First-principles data

[PBE] tetragonal NbZrSr2O6 in P4/mmm, initial space group P4/mmm: density of states within about 0.2 eV of the Fermi level = 0.224 states/eV per atom